Computed values

CdCl2 [#166], (0001) in-plane biaxial strain of +2%, no out-of-plane cell relaxation by PBE+D3(BJ) -> nearest-neighbor distance averaged over all atoms 2.671 angstrom, minimum first-shell coordination distance d_min of Cd 2.671 angstrom, longest Cd–neighbour distance in the first coordination sphere 2.671 angstrom
ordered MgSn0.25Ge0.25Si0.5N2 [#1], uniaxial [001] strain of +2%, laterally clamped by DFT (PBEsol) -> nearest-neighbor distance averaged over all atoms 1.879 angstrom, minimum first-shell coordination distance d_min of N 1.744 angstrom, longest N–neighbour distance in the first coordination sphere 2.132 angstrom
GeBiSbS4 [#160], (0001) in-plane biaxial strain of +2%, no out-of-plane cell relaxation by rev-vdW-DF2 -> nearest-neighbor distance averaged over all atoms 2.714 angstrom, minimum first-shell coordination distance d_min of Bi 2.767 angstrom, longest Bi–neighbour distance in the first coordination sphere 2.946 angstrom
ordered TiSi0.5Ge0.5 [#47], shear strain of +3.38% between the [001] and [010] directions by DFT (PBEsol) -> nearest-neighbor distance averaged over all atoms 2.615 angstrom, minimum first-shell coordination distance d_min of Ti 2.615 angstrom, longest Ti–neighbour distance in the first coordination sphere 2.924 angstrom
ordered Mg0.25Cd0.5Hg0.25Te [#8], uniaxial [001] strain of +2.4%, laterally clamped by DFT (PBEsol) -> nearest-neighbor distance averaged over all atoms 2.815 angstrom, minimum first-shell coordination distance d_min of Te 2.804 angstrom, longest Te–neighbour distance in the first coordination sphere 2.849 angstrom
RuCo2Si6 [#164], uniaxial [0001] strain of +3%, laterally clamped by DFT (PBEsol) -> nearest-neighbor distance averaged over all atoms 2.315 angstrom, minimum first-shell coordination distance d_min of Ru 2.449 angstrom, longest Ru–neighbour distance in the first coordination sphere 2.570 angstrom
ordered Zr0.2Ti0.8N [#166], (10-10) in-plane biaxial strain of +1.6%, no out-of-plane cell relaxation by DFT (PBE) -> nearest-neighbor distance averaged over all atoms 2.159 angstrom, minimum first-shell coordination distance d_min of Zr 2.271 angstrom, longest Zr–neighbour distance in the first coordination sphere 2.283 angstrom
Sc6Y2CN [#225], at the lattice parameters of Sc6In2CN by DFT (PBE) -> nearest-neighbor distance averaged over all atoms 2.427 angstrom, average nearest-neighbor distance at the 12-coordinate Y site 3.189 angstrom
KLaNb2O6 [#123], shear strain of +5.4% between the [001] and [100] directions by r2SCAN meta-GGA -> nearest-neighbor distance averaged over all atoms 2.164 angstrom, minimum first-shell coordination distance d_min of Nb 1.987 angstrom, longest Nb–neighbour distance in the first coordination sphere 2.037 angstrom
ordered PbHg0.5Zn0.5S2 [#8], at the lattice parameters of Cd2HgZnS4 by DFT (PBEsol) -> nearest-neighbor distance averaged over all atoms 2.473 angstrom, mean radius of the first coordination shell around the lead site 2.824 angstrom
Ti5Al2C3 [#166], (0001) in-plane biaxial strain of +3%, no out-of-plane cell relaxation by DFT-LDA -> nearest-neighbor distance averaged over all atoms 2.261 angstrom, minimum first-shell coordination distance d_min of C 2.074 angstrom, longest C–neighbour distance in the first coordination sphere 2.201 angstrom
ordered W0.75Mo0.25Se2 [#187], at the lattice parameters of W3MoS8 by r²SCAN+rVV10 -> nearest-neighbor distance averaged over all atoms 2.496 angstrom, average nearest-neighbor distance at the 3-coordinate Se site 2.496 angstrom
HfZr2N3 [P21/m], +1.5% uniaxial strain along [100], other dimensions held by DFT (PBE) -> nearest-neighbor distance averaged over all atoms 2.271 angstrom, minimum first-shell coordination distance d_min of Zr 2.296 angstrom, longest Zr–neighbour distance in the first coordination sphere 2.346 angstrom
4H-SiC [P63mc], -2.4% biaxial strain in the (0001) plane, other dimensions held by DFT (PBEsol) -> nearest-neighbor distance averaged over all atoms 1.851 angstrom, minimum first-shell coordination distance d_min of Si 1.850 angstrom, longest Si–neighbour distance in the first coordination sphere 1.880 angstrom
Zn2PBr [#160], shear strain of +1.12% between the [11-20] and [1-100] directions by PBE+D3(BJ) -> nearest-neighbor distance averaged over all atoms 2.358 angstrom, minimum first-shell coordination distance d_min of Br 2.629 angstrom, longest Br–neighbour distance in the first coordination sphere 2.648 angstrom
ordered Sn0.5Ge0.5 [#156], (0001) in-plane biaxial strain of +2%, no out-of-plane cell relaxation by r2SCAN meta-GGA -> nearest-neighbor distance averaged over all atoms 2.632 angstrom, minimum first-shell coordination distance d_min of Ge 2.508 angstrom, longest Ge–neighbour distance in the first coordination sphere 2.689 angstrom
FeAsS [#14], (100) in-plane biaxial strain of -3%, no out-of-plane cell relaxation by DFT-LDA -> nearest-neighbor distance averaged over all atoms 2.159 angstrom, minimum first-shell coordination distance d_min of As 2.272 angstrom, longest As–neighbour distance in the first coordination sphere 2.344 angstrom
BiInGa2O6 [#146], shear strain of +1.2% between the [1-100] and [0001] directions by DFT (PBE) -> nearest-neighbor distance averaged over all atoms 2.045 angstrom, minimum first-shell coordination distance d_min of Ga 1.975 angstrom, longest Ga–neighbour distance in the first coordination sphere 2.130 angstrom
ordered InSe0.75S0.25, two-dimensional crystal, biaxial in-plane strain ε = +2.4% by r2SCAN meta-GGA -> nearest-neighbor distance averaged over all atoms 2.630 angstrom, thickness excluding van der Waals radii 5.271 angstrom, minimum first-shell coordination distance d_min of S 2.564 angstrom, longest S–neighbour distance in the first coordination sphere 2.576 angstrom
rock-salt CaS [#225], shear strain of +6.75% between the [110] and [001] directions by DFT (PBE) -> nearest-neighbor distance averaged over all atoms 2.859 angstrom, minimum first-shell coordination distance d_min of Ca 2.859 angstrom, longest Ca–neighbour distance in the first coordination sphere 2.860 angstrom
Bi-IV, shear strain of +3.6% between the [010] and [100] directions by DFT (PBE) -> nearest-neighbor distance averaged over all atoms 3.309 angstrom, minimum first-shell coordination distance d_min of Bi 3.296 angstrom, longest Bi–neighbour distance in the first coordination sphere 3.877 angstrom
BiSbSe3, two-dimensional crystal, biaxial in-plane strain ε = +1.2% by DFT (PBEsol) -> nearest-neighbor distance averaged over all atoms 2.857 angstrom, thickness excluding van der Waals radii 6.828 angstrom, minimum first-shell coordination distance d_min of Bi 2.846 angstrom, longest Bi–neighbour distance in the first coordination sphere 3.058 angstrom
ordered SnS1.75Se0.25 [#156], uniaxial [0001] strain of +4.5%, laterally clamped by PBE+D3(BJ) -> nearest-neighbor distance averaged over all atoms 2.600 angstrom, minimum first-shell coordination distance d_min of Se 2.689 angstrom, longest Se–neighbour distance in the first coordination sphere 2.689 angstrom
ordered SnS0.5Te0.5 [#8], uniaxial [100] strain of -3%, laterally clamped by DFT (PBEsol) -> nearest-neighbor distance averaged over all atoms 2.887 angstrom, minimum first-shell coordination distance d_min of Te 3.067 angstrom, longest Te–neighbour distance in the first coordination sphere 3.102 angstrom